{"formula": "GeSe₂", "sg": "No. 164", "xc": "optB88-vdW", "remark": "without LO-TO splitting", "highest Γ-point phonon frequency [cm-1]": 255}
{"formula": "Mg₄OSe₃", "sg": "No. 160", "xc": "MACE-MPA-0 (machine-learned potential)", "remark": "without LO-TO splitting", "highest Γ-point phonon frequency [cm-1]": 533}